Computed values

When a rhombohedral Ba2PCl(11-20) slab (R-3m, No. 166) (11.4 Å thin film) is calculated with GGA-PBEsol, the calculated band gap is 0.73 eV.
We ran HSE06@PBE on monoclinic InAlO3 (Cm, No. 8) and found that its calculated band gap is 3.43 eV.
When a two-dimensional (2D) nanosheet of massicot (lead(II) oxide) (1 layer thick) is calculated with rev-vdW-DF2, the calculated band gap is 2.64 eV. In the lab, bulk PbO (massicot (β), Pbcm) shows a band gap of 2.8 eV (approximate value).
When the (10-10) surface of Mg10CdPb (P-62m) (4.8 Å film) is calculated with GGA-PBEsol, the calculated band gap is 0.00 eV.
We ran GGA-PBEsol on an orthorhombic TiMo3N2(010) slab (Imm2, No. 44) (4.2 Å thin film) and found that its calculated band gap is 0.00 eV.
We ran GGA-PBE on triclinic Na2CuW2O8 (P-1, No. 2) (remark: doubtful) and found that its calculated band gap is 0.54 eV.
When orthorhombic titanium orthosilicate (Cmmm, No. 65) is calculated with TPSS, the calculated band gap is 1.17 eV.
We ran GGA-PBEsol on a (001)-oriented film of molybdenum disilicide (roughly 8 Å in thickness, outermost Si sites occupied by As) and found that its calculated band gap is 0.00 eV.
We ran HSE06 hybrid DFT on the (11-20) surface of Y3In2N5 (R-3m) (6.9 Å film) and found that its calculated band gap is 1.41 eV.
We ran GGA-PBE on a two-dimensional (2D) nanosheet of HfZrS4 and found that its calculated band gap is 1.20 eV.
We ran GGA-PBEsol on a trigonal CdSiNSb(11-20) slab (P3m1, No. 156) (3.9 Å thin film) and found that its calculated band gap is 1.64 eV.
We ran optB88-vdW on a two-dimensional (2D) nanosheet of trigonal InGaSSe (P3m1, No. 156) (4L) and found that its calculated band gap is 0.84 eV.
We ran B3LYP on β-Ge3N4 (P63/m) and found that its calculated band gap is 3.99 eV.
We ran DFT-LDA on a CsCl-type MgSc(110) slab (7.6 Å thin film) and found that its calculated band gap is 0.00 eV.
When a (110) film of PtNiSi2 (about 9 Å thick, with Ir for the outermost Ni) is calculated with DFT-LDA, the calculated band gap is 0.00 eV.
When orthorhombic arsenic(III) oxide (Fdd2, No. 43) is calculated with HSE06@PBE, the calculated band gap is 4.58 eV. In experiments on As2O3 (phase not stated), the band gap is 4.0 eV.